Computed values

indium zinc oxide (amorphous, 1 In per 3 Zn), In atom (bonded to 5 O and 1 H; to 5 O without the defect; 2.20 Å from the defect) at interstitial H (charge -1; as H on metal; nearest metals Zn at 1.6 Å, Zn at 1.8 Å, In at 2.2 Å, Zn at 2.6 Å and Zn at 3.4 Å) by DFT (r2SCAN) (remark: not checked against measurements; a learned potential made the glass; usually not the lowest form at this charge; includes a lasting rearrangement of the glass; without the cell's charged background, about 0.2 eV higher per unit of positive charge; with the core hole its sign may differ) → In 1s binding energy shift in the initial-state approximation, relative to the In mean in the pristine film -0.03 eV, In 1s binding energy shift without final-state effects, relative to the same atom in the absence of the defect 0.00 eV
amorphous In-Ga-Zn oxide (In:Ga:Zn = 3:1:1), In atom (bonded to 6 O; 3.97 Å from the defect) at an O vacancy holding one H (charge -1; as H on metal; the missing O was bonded to 3 In; nearest metals In at 1.8 Å, In at 2.0 Å, In at 2.5 Å, Zn at 2.6 Å and In at 3.6 Å) by DFT (r2SCAN) (remark: not checked against measurements; a learned potential made the glass; metals trap two of the electrons, and in HSE06 such forms are almost never as stable as charge +1; without the cell's charged background, about 0.2 eV higher per unit of positive charge; with the core hole its sign may differ) → In 1s binding energy shift in the initial-state approximation, relative to the In mean in the pristine film 0.06 eV, In 1s binding energy shift without final-state effects, relative to the same atom in the absence of the defect -0.03 eV
underdense amorphous InGaZnO₄ of density 5.24 g/cm³, In atom (bonded to 5 O; to 4 O without the defect; 3.27 Å from the defect) at an O vacancy (charge 0; the missing O was bonded to 3 In and 1 Zn; nearest metals In at 1.5 Å, In at 2.0 Å, Zn at 2.8 Å, In at 2.8 Å and In at 3.3 Å) by DFT (r2SCAN) (remark: not checked against measurements; a learned potential made the glass; with the core hole its sign may differ) → In 1s binding energy shift in the initial-state approximation, relative to the In mean in the pristine film -0.20 eV, In 1s binding energy shift without final-state effects, relative to the same atom in the absence of the defect -0.18 eV
amorphous In-Ga-Zn oxide (In:Ga:Zn = 2:1:1), In atom (bonded to 5 O; 3.64 Å from the defect) at interstitial H (charge +1; as a hydroxyl; nearest metals Zn at 2.5 Å, Ga at 2.5 Å, In at 2.6 Å, Ga at 2.7 Å and In at 2.8 Å) by DFT (r2SCAN) (remark: not checked against measurements; a learned potential made the glass; without the cell's charged background, about 0.2 eV higher per unit of positive charge; with the core hole its sign may differ) → In 1s binding energy shift in the initial-state approximation, relative to the In mean in the pristine film 0.22 eV, In 1s binding energy shift without final-state effects, relative to the same atom in the absence of the defect 0.02 eV
amorphous In-Zn oxide (In:Zn = 5:1), In atom (bonded to 6 O; 2.85 Å from the defect) at interstitial H (charge +1; as a hydroxyl; nearest metals In at 2.5 Å, In at 2.7 Å, In at 2.8 Å, In at 2.8 Å and In at 2.9 Å) by DFT (r2SCAN) (remark: not checked against measurements; a learned potential made the glass; without the cell's charged background, about 0.2 eV higher per unit of positive charge; with the core hole its sign may differ) → In 1s binding energy shift in the initial-state approximation, relative to the In mean in the pristine film 0.32 eV, In 1s binding energy shift without final-state effects, relative to the same atom in the absence of the defect 0.28 eV
amorphous In-Ga-Zn-O (In:Ga:Zn = 4:1:1), In atom (bonded to 6 O; to 5 O without the defect; 2.76 Å from the defect) at interstitial H (charge -1; as a hydroxyl; nearest metals Ga at 2.4 Å, In at 2.6 Å, In at 2.7 Å, In at 2.8 Å and In at 3.2 Å) by DFT (r2SCAN) (remark: not checked against measurements; a learned potential made the glass; metals trap two of the electrons, and in HSE06 such forms are almost never as stable as charge +1; includes a lasting rearrangement of the glass; without the cell's charged background, about 0.2 eV higher per unit of positive charge; with the core hole its sign may differ) → In 1s binding energy shift in the initial-state approximation, relative to the In mean in the pristine film -0.50 eV, In 1s binding energy shift without final-state effects, relative to the same atom in the absence of the defect -0.33 eV
amorphous In-Ga-Zn-O (In:Ga:Zn = 10:1:1), In atom (bonded to 7 O; to 6 O without the defect; 3.84 Å from the defect) at an O vacancy holding one H (charge +1; as H on metal; the missing O was bonded to 3 In; nearest metals In at 2.1 Å, In at 2.2 Å, In at 2.3 Å, In at 3.5 Å and In at 3.8 Å) by DFT (r2SCAN) (remark: not checked against measurements; a learned potential made the glass; without the cell's charged background, about 0.2 eV higher per unit of positive charge; with the core hole its sign may differ) → In 1s binding energy shift in the initial-state approximation, relative to the In mean in the pristine film -0.06 eV, In 1s binding energy shift without final-state effects, relative to the same atom in the absence of the defect 0.12 eV
amorphous In-Ga-Zn oxide (In:Ga:Zn = 3:1:2), In atom (bonded to 6 O; 2.63 Å from the defect) at interstitial H (charge +1; as a hydroxyl; nearest metals Ga at 2.4 Å, In at 2.6 Å, In at 2.6 Å, Zn at 2.7 Å and In at 2.8 Å) by DFT (r2SCAN) (remark: not checked against measurements; a learned potential made the glass; without the cell's charged background, about 0.2 eV higher per unit of positive charge; with the core hole its sign may differ) → In 1s binding energy shift in the initial-state approximation, relative to the In mean in the pristine film -0.24 eV, In 1s binding energy shift without final-state effects, relative to the same atom in the absence of the defect 0.31 eV
amorphous In-Ga-Zn-O (In:Ga:Zn = 2:2:1), In atom (bonded to 5 O; to 6 O without the defect; 3.83 Å from the defect) at interstitial H (charge -1; as H on metal; nearest metals Ga at 1.6 Å, In at 1.9 Å, Ga at 2.7 Å, Zn at 3.1 Å and Ga at 3.2 Å) by DFT (r2SCAN) (remark: not checked against measurements; a learned potential made the glass; usually not the lowest form at this charge; without the cell's charged background, about 0.2 eV higher per unit of positive charge; with the core hole its sign may differ) → In 1s binding energy shift in the initial-state approximation, relative to the In mean in the pristine film 0.42 eV, In 1s binding energy shift without final-state effects, relative to the same atom in the absence of the defect 0.17 eV
amorphous In-Ga-Zn oxide (In:Ga:Zn = 4:2:3), In atom (neighbours O at 2.10, 2.11, 2.13, 2.15 and 2.26 Å; nearest metal Ga at 3.10 Å; 2.26 Å from the defect) at an O vacancy (charge +2; the missing O was bonded to 4 In; nearest metals In at 2.3 Å, In at 2.3 Å, In at 2.6 Å, In at 2.6 Å and In at 3.3 Å) by DFT (r2SCAN) (remark: not checked against measurements; a learned potential made the glass; without the cell's charged background, about 0.2 eV higher per unit of positive charge; with the core hole its sign may differ) → In 1s binding energy shift in the initial-state approximation, relative to the In mean in the pristine film 0.47 eV, In 1s binding energy shift without final-state effects, relative to the same atom in the absence of the defect 0.47 eV
amorphous In-Ga-Zn oxide (In:Ga:Zn = 1:3:6), In atom (bonded to 5 O; to 6 O without the defect; 2.63 Å from the defect) at an O vacancy holding one H (charge +1; as H on metal; the missing O was bonded to 1 In, 2 Ga and 1 Zn; nearest metals Ga at 1.8 Å, Zn at 1.9 Å, In at 2.6 Å, Ga at 2.9 Å and Ga at 3.3 Å) by DFT (r2SCAN) (remark: not checked against measurements; a learned potential made the glass; includes a lasting rearrangement of the glass; without the cell's charged background, about 0.2 eV higher per unit of positive charge; with the core hole its sign may differ) → In 1s binding energy shift in the initial-state approximation, relative to the In mean in the pristine film 0.39 eV, In 1s binding energy shift without final-state effects, relative to the same atom in the absence of the defect 0.18 eV
indium zinc oxide (amorphous, 1 In per 1 Zn), In atom (bonded to 5 O; 3.78 Å from the defect) at an O vacancy holding one H (charge +1; as H on metal; the missing O was bonded to 3 In and 1 Zn; nearest metals Zn at 1.9 Å, In at 2.2 Å, In at 2.6 Å, In at 2.7 Å and Zn at 2.7 Å) by DFT (r2SCAN) (remark: not checked against measurements; a learned potential made the glass; without the cell's charged background, about 0.2 eV higher per unit of positive charge; with the core hole its sign may differ) → In 1s binding energy shift in the initial-state approximation, relative to the In mean in the pristine film 0.41 eV, In 1s binding energy shift without final-state effects, relative to the same atom in the absence of the defect 0.03 eV
indium gallium oxide (amorphous, 3 In per 1 Ga), In atom (bonded to 6 O; 3.91 Å from the defect) at an O vacancy (charge 0; the missing O was bonded to 2 In and 2 Ga; nearest metals Ga at 1.8 Å, In at 1.9 Å, Ga at 2.2 Å, In at 2.7 Å and Ga at 3.3 Å) by DFT (r2SCAN) (remark: not checked against measurements; a learned potential made the glass; it may ionize in a larger cell; with the core hole its sign may differ) → In 1s binding energy shift in the initial-state approximation, relative to the In mean in the pristine film -0.14 eV, In 1s binding energy shift without final-state effects, relative to the same atom in the absence of the defect 0.07 eV
a-In₂O₃, In atom (neighbours O at 2.08, 2.11, 2.11, 2.15 and 2.21 Å; nearest metal In at 3.12 Å; 2.4 Å from the defect) at interstitial H (charge +1; as a hydroxyl; nearest metals In at 2.4 Å, In at 2.4 Å, In at 2.8 Å, In at 2.9 Å and In at 3.3 Å) by DFT (r2SCAN) (remark: not checked against measurements; a learned potential made the glass; without the cell's charged background, about 0.2 eV higher per unit of positive charge; with the core hole its sign may differ) → In 1s binding energy shift in the initial-state approximation, relative to the In mean in the pristine film 0.12 eV, In 1s binding energy shift without final-state effects, relative to the same atom in the absence of the defect 0.37 eV
indium zinc oxide (amorphous, 1 In per 5 Zn), In atom (neighbours O at 2.12, 2.16, 2.19 and 2.32 Å; H at 1.82 Å; nearest metal Zn at 3.06 Å; 1.82 Å from the defect) at an O vacancy holding one H (charge +1; as H on metal; the missing O was bonded to 3 In; nearest metals In at 2.1 Å, In at 2.2 Å, In at 2.9 Å, In at 3.5 Å and Zn at 3.6 Å) by DFT (r2SCAN) (remark: not checked against measurements; a learned potential made the glass; without the cell's charged background, about 0.2 eV higher per unit of positive charge; with the core hole its sign may differ) → In 1s binding energy shift in the initial-state approximation, relative to the In mean in the pristine film 0.46 eV, In 1s binding energy shift without final-state effects, relative to the same atom in the absence of the defect 0.12 eV
amorphous In-Ga oxide (In:Ga = 1:2), In atom (bonded to 5 O; 2.87 Å from the defect) at interstitial H (charge +1; as a hydroxyl; nearest metals Ga at 2.5 Å, In at 2.6 Å, In at 2.6 Å, In at 2.9 Å and In at 2.9 Å) by DFT (r2SCAN) (remark: not checked against measurements; a learned potential made the glass; includes a lasting rearrangement of the glass; without the cell's charged background, about 0.2 eV higher per unit of positive charge; with the core hole its sign may differ) → In 1s binding energy shift in the initial-state approximation, relative to the In mean in the pristine film 0.09 eV, In 1s binding energy shift without final-state effects, relative to the same atom in the absence of the defect 0.24 eV
amorphous In-Zn oxide (In:Zn = 1:2), In atom (bonded to 4 O and 1 H; to 5 O without the defect; 1.95 Å from the defect) at an O vacancy holding one H (charge +1; as H on metal; the missing O was bonded to 2 In and 2 Zn; nearest metals Zn at 1.9 Å, In at 2.1 Å, In at 2.3 Å, Zn at 2.9 Å and Zn at 3.5 Å) by DFT (r2SCAN) (remark: not checked against measurements; a learned potential made the glass; without the cell's charged background, about 0.2 eV higher per unit of positive charge; with the core hole its sign may differ) → In 1s binding energy shift in the initial-state approximation, relative to the In mean in the pristine film 0.25 eV, In 1s binding energy shift without final-state effects, relative to the same atom in the absence of the defect 0.55 eV
amorphous In-Ga-Zn-O (In:Ga:Zn = 5:1:3), In atom (bonded to 6 O; 3.95 Å from the defect) at an O vacancy holding one H (charge -1; as H on metal; the missing O was bonded to 2 In, 1 Ga and 1 Zn; nearest metals In at 1.8 Å, In at 1.9 Å, In at 2.7 Å, In at 3.3 Å and Ga at 3.6 Å) by DFT (r2SCAN) (remark: not checked against measurements; a learned potential made the glass; it may ionize in a larger cell; metals trap two of the electrons, and in HSE06 such forms are almost never as stable as charge +1; without the cell's charged background, about 0.2 eV higher per unit of positive charge; with the core hole its sign may differ) → In 1s binding energy shift in the initial-state approximation, relative to the In mean in the pristine film -0.45 eV, In 1s binding energy shift without final-state effects, relative to the same atom in the absence of the defect 0.01 eV
amorphous In-Ga-Zn-O (In:Ga:Zn = 1:1:2), In atom (with a share of the trapped electrons; neighbours O at 2.09, 2.12 and 2.28 Å; nearest metal Zn at 2.53 Å; 2.9 Å from the defect) at interstitial H (charge -1; as a hydroxyl; nearest metals Zn at 2.6 Å, Zn at 2.6 Å, Ga at 2.6 Å, Ga at 2.6 Å and In at 2.9 Å) by DFT (r2SCAN) (remark: not checked against measurements; a learned potential made the glass; metals trap two of the electrons, and in HSE06 such forms are almost never as stable as charge +1; includes a lasting rearrangement of the glass; without the cell's charged background, about 0.2 eV higher per unit of positive charge; with the core hole its sign may differ) → In 1s binding energy shift in the initial-state approximation, relative to the In mean in the pristine film 0.26 eV, In 1s binding energy shift without final-state effects, relative to the same atom in the absence of the defect -0.20 eV
amorphous In-Ga-Zn-O (In:Ga:Zn = 2:1:2), In atom (with a share of the trapped electrons; neighbours O at 2.12, 2.13, 2.16 and 2.26 Å; nearest metal Zn at 3.07 Å; 1.88 Å from the defect) at an O vacancy (charge 0; the missing O was bonded to 3 In; nearest metals In at 1.8 Å, In at 1.9 Å, In at 2.5 Å, In at 3.2 Å and Zn at 3.5 Å) by DFT (r2SCAN) (remark: not checked against measurements; a learned potential made the glass; with the core hole its sign may differ) → In 1s binding energy shift in the initial-state approximation, relative to the In mean in the pristine film 0.52 eV, In 1s binding energy shift without final-state effects, relative to the same atom in the absence of the defect 0.48 eV
indium gallium oxide (amorphous, 2 In per 1 Ga), In atom (bonded to 5 O; 3.90 Å from the defect) at interstitial H (charge -1; as H on metal; nearest metals Ga at 1.5 Å, Ga at 2.6 Å, Ga at 2.9 Å, In at 2.9 Å and In at 3.3 Å) by DFT (r2SCAN) (remark: not checked against measurements; a learned potential made the glass; usually not the lowest form at this charge; includes a lasting rearrangement of the glass; without the cell's charged background, about 0.2 eV higher per unit of positive charge; with the core hole its sign may differ) → In 1s binding energy shift in the initial-state approximation, relative to the In mean in the pristine film 0.59 eV, In 1s binding energy shift without final-state effects, relative to the same atom in the absence of the defect -0.05 eV